Simulation summary

MACE-MPA-0 (machine-learned potential) predicts that RuPt2NiSi4 (space group Pm) has a formation energy of -0.63 eV atom⁻¹.